Task: estimate the r2SCAN+U result for In₂WO₄ (No. 164).
Answer: average QTAIM charge of In 0.87 e, average QTAIM charge of W 2.93 e and average QTAIM charge of O -1.17 e

Q: What does r²SCAN give for TlAgSe (Pnma)?
A: The average QTAIM charge of Tl is 0.50 e, the average QTAIM charge of Ag is 0.26 e and the average QTAIM charge of Se is -0.76 e.

Task: estimate the r2SCAN+rVV10 result for C₁₅H₁₆INO₃ (No. 4).
Answer: average QTAIM charge of C 0.25 e, average QTAIM charge of H 0.06 e, average QTAIM charge of O -1.19 e, average QTAIM charge of N -1.26 e and average QTAIM charge of I 0.10 e

Q: What does r2SCAN+rVV10 give for GaCr₃VTe₈ (No. 160)?
A: The average QTAIM charge of Ga is 0.65 e, the average QTAIM charge of Cr is 0.99 e, the average QTAIM charge of V is 1.15 e and the average QTAIM charge of Te is -0.59 e.

Q: What does r2SCAN+rVV10 give for Cs₂La₂ZrSe₆ (No. 12)?
A: The average QTAIM charge of Cs is 0.80 e, the average QTAIM charge of La is 1.84 e, the average QTAIM charge of Zr is 2.09 e and the average QTAIM charge of Se is -1.23 e.

Task: estimate the r2SCAN+rVV10 result for C₁₁H₁₁N₃O₂S (No. 2).
Answer: average QTAIM charge of C 0.22 e, average QTAIM charge of H 0.12 e, average QTAIM charge of O -1.38 e, average QTAIM charge of N -1.36 e and average QTAIM charge of S 3.19 e

Q: What does r²SCAN give for LaY₂Sc₂ (No. 127)?
A: The average QTAIM charge of La is 0.76 e.

Task: estimate the r²SCAN result for Zr2Ni2Ga (Immm).
Answer: average QTAIM charge of Zr 1.42 e, average QTAIM charge of Ni -1.16 e and average QTAIM charge of Ga -0.54 e

Q: What does r2SCAN+U give for Cs₂ZnFe₃F₁₂ (No. 12)?
A: The average QTAIM charge of Cs is 0.95 e, the average QTAIM charge of Zn is 1.54 e, the average QTAIM charge of Fe is 1.97 e and the average QTAIM charge of F is -0.78 e.

Q: What does r²SCAN give for CsSn (No. 142)?
A: The average QTAIM charge of Cs is 0.69 e and the average QTAIM charge of Sn is -0.69 e.

Q: What does r²SCAN give for Ag₃(O₂)F₂ (No. 12)?
A: The average QTAIM charge of Ag is 0.77 e, the average QTAIM charge of O is -0.42 e and the average QTAIM charge of F is -0.74 e.

Q: What does r²SCAN give for Ca₂N₂Br (No. 15)?
A: The average QTAIM charge of Ca is 1.45 e, the average QTAIM charge of N is -1.02 e and the average QTAIM charge of Br is -0.85 e.

Task: estimate the r2SCAN+rVV10 result for C16H22Cl2N2O6PdS2 (P-1).
Answer: average QTAIM charge of Cl -0.56 e

Task: estimate the r²SCAN result for Sc8Ru2Ag (Imm2).
Answer: average QTAIM charge of Sc 1.27 e, average QTAIM charge of Ru -3.61 e and average QTAIM charge of Ag -2.91 e

Task: estimate the r2SCAN+rVV10 result for Rb₂NbCl₆ (No. 139).
Answer: average QTAIM charge of Rb 0.88 e, average QTAIM charge of Nb 2.20 e and average QTAIM charge of Cl -0.66 e

Task: estimate the r²SCAN result for PuWC₂ (No. 62).
Answer: average QTAIM charge of Pu 1.65 e, average QTAIM charge of W 1.55 e and average QTAIM charge of C -1.60 e

Q: What does r2SCAN+rVV10 give for PbSiTe₃ (No. 12)?
A: The average QTAIM charge of Pb is 0.75 e, the average QTAIM charge of Si is 0.89 e and the average QTAIM charge of Te is -0.55 e.

Q: What does r2SCAN+U give for FeTi2O5 (Cmcm)?
A: The average QTAIM charge of Fe is 1.52 e, the average QTAIM charge of Ti is 2.38 e and the average QTAIM charge of O is -1.26 e.

Task: estimate the r²SCAN result for CrRh (No. 12).
Answer: average QTAIM charge of Cr 0.70 e and average QTAIM charge of Rh -0.70 e

Task: estimate the r²SCAN result for Y2Pd3AgAl4 (P-4m2).
Answer: average QTAIM charge of Y 1.75 e, average QTAIM charge of Pd -2.59 e, average QTAIM charge of Ag -1.32 e and average QTAIM charge of Al 1.39 e

Task: estimate the r2SCAN+rVV10 result for AgSbSCl2 (Cmcm).
Answer: average QTAIM charge of Ag 0.54 e, average QTAIM charge of Sb 1.47 e, average QTAIM charge of S -0.75 e and average QTAIM charge of Cl -0.63 e

Task: estimate the r2SCAN+rVV10 result for C14H18N4O2S2Si (C2).
Answer: average QTAIM charge of N -1.56 e, average QTAIM charge of H 0.06 e, average QTAIM charge of Si 3.30 e, average QTAIM charge of C 0.29 e, average QTAIM charge of O -1.36 e and average QTAIM charge of S 0.28 e

Task: estimate the r²SCAN result for Sc₃NiSi₃ (No. 12).
Answer: average QTAIM charge of Sc 1.51 e, average QTAIM charge of Ni -0.83 e and average QTAIM charge of Si -1.23 e

Q: What does r2SCAN+U give for SrFe(AsO₄)₂ (No. 12)?
A: The average QTAIM charge of Sr is 1.72 e, the average QTAIM charge of Fe is 2.06 e, the average QTAIM charge of As is 2.83 e and the average QTAIM charge of O is -1.18 e.

Q: What does r²SCAN give for Cr3S4-type FeTi₂S₄ (No. 12)?
A: The average QTAIM charge of Fe is 1.02 e, the average QTAIM charge of Ti is 1.72 e and the average QTAIM charge of S is -1.11 e.

Q: What does r2SCAN+rVV10 give for RbRaBi (No. 194)?
A: The average QTAIM charge of Rb is 0.67 e, the average QTAIM charge of Ra is 1.23 e and the average QTAIM charge of Bi is -1.90 e.

Task: estimate the r²SCAN result for Na₂Ge₂S₅ (No. 63).
Answer: average QTAIM charge of Na 0.88 e, average QTAIM charge of Ge 1.42 e and average QTAIM charge of S -0.92 e

Task: estimate the r2SCAN+U result for Bi₂ScCrO₆ (No. 14).
Answer: average QTAIM charge of Bi 1.93 e, average QTAIM charge of Sc 2.08 e, average QTAIM charge of Cr 1.88 e and average QTAIM charge of O -1.30 e

Task: estimate the r²SCAN result for BaPd2Sn2 (P21/m).
Answer: average QTAIM charge of Ba 1.28 e, average QTAIM charge of Pd -0.82 e and average QTAIM charge of Sn 0.17 e

Q: What does r2SCAN+U give for gammaII-Li₂FeSiO₄?
A: The average QTAIM charge of Li is 0.90 e, the average QTAIM charge of Fe is 1.42 e, the average QTAIM charge of Si is 3.31 e and the average QTAIM charge of O is -1.63 e.

Q: What does r²SCAN give for NbWMn₄ (No. 216)?
A: The average QTAIM charge of Nb is 0.87 e, the average QTAIM charge of W is -0.35 e and the average QTAIM charge of Mn is -0.13 e.

Task: estimate the r²SCAN result for Ce₃MnGaS₇ (No. 173).
Answer: average QTAIM charge of Ce 1.92 e, average QTAIM charge of Mn 1.20 e, average QTAIM charge of Ga 1.31 e and average QTAIM charge of S -1.18 e